Simulation summary

AgHgAsS3 [Cc], (111) surface by r2SCAN+rVV10 => surface energy 0.47 J m-2